DFT results

monoclinic HfO2 (P21/c), Nb on Hf's site next to S on O's site, charge 0, spin 1/2, on the O site with 3 Hf at a mean 2.08 Å, about C1 symmetry | DFT-HSE06 | integrated spin density summed over all Hf sites: 0.04 electrons | integrated spin density summed over all Nb sites: 0.75 electrons | integrated spin density summed over all O sites: 0.18 electrons | integrated spin density summed over all S sites: 0.03 electrons
HfZrO4 (hafnium zirconate) (No. 7), magnesium–tantalum complex (Mg_Hf–Ta_Hf), ferroelectric orthorhombic phase with alternating (001) planes of Hf and Zr, q = 0, S = 1/2, near-C1 symmetry | PBEsol on HSE06 geometries | integrated spin density summed over all Hf sites: -0.01 electrons | integrated spin density summed over all Mg sites: 0.00 electrons | integrated spin density summed over all O sites: 1.03 electrons | integrated spin density summed over all Ta sites: 0.00 electrons | integrated spin density summed over all Zr sites: -0.02 electrons